DFT results

[DFT-PBEsol] potassium tetrafluoromanganate(II) (I4/mmm, #139), (001) surface plane, 13.1 Å slab: ionization energy = 2.05 eV